n-butane (C4H10)
functional: SCAN
calculated VBM–CBM gap: 7.49 eV

tetragonal Al2GeS (I-42d), at 6 gigapascals
functional: TASK
calculated VBM–CBM gap: 1.75 eV

layered hexagonal MgMoN2
functional: HSE
calculated VBM–CBM gap: 1.23 eV

monoclinic BaSbAs (P21/m), +0.5% strain applied along the [001] axis
functional: GGA-PBEsol
calculated VBM–CBM gap: 0.00 eV

trigonal SrCaO2 (P-3m1), P-3m1 site ordering, fraction of unlike pairs = 25%
functional: HSE
calculated VBM–CBM gap: 4.62 eV

monoclinic LiS8 (Cm)
functional: v2-sregTM
calculated VBM–CBM gap: 0.00 eV

tetragonal GdMnSi (P4/nmm)
functional: GGA-PBEsol
calculated VBM–CBM gap: 0.00 eV

tetragonal CoRh4 (I4/m), using the IrRh4 cell parameters
functional: PBEsol+SOC
calculated VBM–CBM gap: 0.00 eV

Hf4IrRh3As4 (P-43m)
functional: MN15-L
calculated VBM–CBM gap: 0.69 eV

MnPd8 (I4/mmm), spins alternating (101) planes
functional: HSE12s
calculated VBM–CBM gap: 0.00 eV

hexagonal Hf3Pd2Al3 (P-62m)
functional: HSE
calculated VBM–CBM gap: 0.00 eV

rhombohedral LiNCO (R3m)
functional: mBJ
calculated VBM–CBM gap: 7.17 eV